Calculated properties

We ran MACE-MPA-0 (machine-learned potential) on Ta<sub>2</sub>Mo<sub>4</sub>CN<sub>5</sub> (No. 156) ((0001) plane strained biaxially by +2%, remaining dimensions unchanged) and found that its energy relative to the unstrained cell is 19.07 meV/atom and its mean in-plane stress, positive in tension is 13.64 GPa.

When Co<sub>4</sub>NiSi<sub>10</sub> (No. 139) is calculated with r²SCAN (remark: doubtful: it includes the strain energy of another functional's geometry), the formation energy is -0.43 eV/atom.